First-principles data

At the DFT-PBEsol level, a neutral La vacancy in LaNb2Al4 (space group I4/mmm) (28-atom cell, from the pure elements) shows a formation energy of 2.82 eV.

At the DFT (LDA) level, the neutral point defect H_{i} in cubic hafnium(IV) nitride (space group I-43d) (28-atom cell, N-rich) (remark: doubtful: it includes the strain energy of another functional's geometry) shows a formation energy of 1.75 eV.

At the DFT-r2SCAN level, a neutral N vacancy (next to 5 Ti and 1 V) in Ti5VC3N3 (space group Pm) (24-atom cell, from the pure elements) shows a formation energy of 2.63 eV.

According to DFT-HSE06, a neutral Ta vacancy (site 2 of 2) in TiTa2Nb3C3 (space group R3) (36-atom cell, from the pure elements) (remark: doubtful: it includes the strain energy of another functional's geometry) has a formation energy of 6.06 eV.

At the DFT-HSE06 level, the neutral point defect Ni_{Sn} in HfNiRhSn (space group F-43m) (32-atom cell, from the pure elements) (remark: doubtful: it includes the strain energy of another functional's geometry) shows a formation energy of 1.65 eV.

According to DFT-PBEsol, the neutral point defect Cu_{S} (next to 3 Cr and 1 Cu) in Cr4CuS8Zn (space group F222) (28-atom cell, from the pure elements) has a formation energy of 2.99 eV.

At the DFT-r2SCAN level, a neutral F interstitial in Na3BS3 (space group C2/c) (28-atom cell, from the pure elements) shows a formation energy of -1.76 eV.

At the DFT-r2SCAN level, the neutral point defect V_{O} (next to 1 Cu and 3 Ga) in CuGa4InO8 (space group F-43m) (28-atom cell, from the pure elements) shows a formation energy of 4.40 eV.

According to DFT-PBEsol, a neutral Hf vacancy (next to 4 C and 2 N) in Hf5CN4 (space group I4/mmm) (50-atom cell, from the pure elements) has a formation energy of 5.51 eV.

According to DFT-r2SCAN, the neutral point defect V_{Cu} in AlCuPtZr (space group F-43m) (32-atom cell, from the pure elements) has a formation energy of -0.03 eV.

According to SevenNet-0 (machine-learned potential), a neutral O interstitial in Y7Rh3 (space group P63mc) (40-atom cell, Y-rich) has a formation energy of -4.25 eV.

According to vdW-DF, a neutral Au-on-Se antisite (next to 3 Au, 2 Ba and 1 Sc) in BaScAuSe3 (space group P21/m) (24-atom cell, from the pure elements) (remark: doubtful: it includes the strain energy of another functional's geometry) has a formation energy of 1.56 eV.

At the DFT-HSE06 level, the neutral point defect In_{Hf} (next to 2 Hf, 2 In and 10 Zn) in Hf2InZn3 (space group Fmmm) (36-atom cell, from the pure elements) (remark: doubtful: it includes the strain energy of another functional's geometry) shows a formation energy of 1.28 eV.

At the MACE-MPA-0 (machine-learned potential) level, a neutral H interstitial in Cu2Cr3AsS8 (space group R-3m) (28-atom cell, from the pure elements) shows a formation energy of 0.39 eV.

At the DFT-HSE06 level, the neutral point defect Ca_{Ga} (site 2 of 3) in Ca2Cu3Ga4Zn (space group P-4m2) (30-atom cell, from the pure elements) (remark: doubtful: it includes the strain energy of another functional's geometry) shows a formation energy of 1.39 eV.

According to SevenNet-0 (machine-learned potential), a neutral Al vacancy (site 6 of 7) in Al7P3As4 (space group P1) (28-atom cell, from the pure elements) has a formation energy of 2.79 eV.

At the DFT-PBEsol level, the neutral point defect Ag_{Sn} (next to 12 Cu) in AgCu8Sn3 (space group C2) (48-atom cell, from the pure elements) (remark: doubtful) shows a formation energy of 0.23 eV.

According to DFT-r2SCAN, the neutral point defect V_{Al} (8-fold site) in Al3Co2Ru (space group P4/mmm) (24-atom cell, from the pure elements) (remark: doubtful) has a formation energy of 4.17 eV.

According to BEEF-vdW, a neutral F interstitial in Hf3S5Te (space group P31m) (27-atom cell, from the pure elements) (remark: doubtful: it includes the strain energy of another functional's geometry) has a formation energy of -1.75 eV.

At the N12 level, a neutral As-on-In antisite (site 1 of 4) in In6NP4As (space group R3) (24-atom cell, from the pure elements) (remark: doubtful: it includes the strain energy of another functional's geometry) shows a formation energy of 1.51 eV.

At the mBEEF level, the neutral point defect Si_{i} in Si4Sn (space group Imma) (50-atom cell, Si-rich) (remark: doubtful: it includes the strain energy of another functional's geometry) shows a formation energy of 3.90 eV.

According to MACE-MPA-0 (machine-learned potential), a neutral Hf vacancy in Mg3Hf2TaN6 (space group C2/m) (36-atom cell, from the pure elements) has a formation energy of 4.72 eV.

According to MACE-MPA-0 (machine-learned potential), the neutral point defect H_{i} in zircon-type scandium arsenate (36-atom cell, from the pure elements) has a formation energy of -0.23 eV.

According to DFT-HSE06, a neutral Au-on-Ca antisite in CaAuAl (space group P31m) (27-atom cell, from the pure elements) (remark: doubtful: it includes the strain energy of another functional's geometry) has a formation energy of 1.27 eV.